formula, symmetry, case, functional, result
Nb2WMo4, Fmm2, +3.6% uniaxial strain along [010], v2-sregTM, density of states within about 0.2 eV of the Fermi level 0.561 states/eV per atom
CuNiAl, P3m1, -, r2SCAN meta-GGA, volume 12 Å³/atom